Within DFT-HSE06, Mg on Al's site next to Mg on Al's site in alpha-Al2O3 (space group R-3c) (charge -1, spin 1/2, about C1 symmetry, nucleus: Al with 6 O at 1.83 to 2.01 Å, 1.83 Å from the atom with the most spin) is found to have a ²⁷Al quadrupolar coupling constant of 2.86 MHz, a η<sub>Q</sub> of 0.89, an integrated spin magnetization in the atom's Voronoi volume of -0.008 electrons, a N<sub>s</sub>↑ − N<sub>s</sub>↓ in the atom's PAW sphere of -0.003 electrons, an atomic p spin population ρ<sub>p</sub> (PAW sphere) of -0.005 electrons and a d-projected spin magnetization within the atom's PAW sphere of -0.002 electrons.

Within r²SCAN on HSE06 geometries, H<sub>i</sub>–Ti<sub>Al</sub> in wurtzite aluminum nitride (charge -2, spin 1, about Cs symmetry, nucleus: Al with 4 N at 1.83 to 1.91 Å, 3.23 Å from the atom with the most spin, mean of 2 alike) is found to have a ²⁷Al quadrupolar coupling constant of -5.03 MHz and an integrated spin magnetization in the atom's Voronoi volume of 0.005 electrons.